Simulation summary

Pd₆TiGe₃Si₃ (#156) / DFT-LDA (remark: not the ground state; doubtful: it includes the strain energy of another functional's geometry) / ΔE_f: -0.37 eV atom⁻¹
AlYLa₂O₆ (#123) / DFT (PBE) / ΔE_f: -3.10 eV atom⁻¹